Computed values

crystal, symmetry, functional, formation energy from the elements [eV/atom]
P4O7Se, "P-1, no. 2", HSE06+D3, -1.61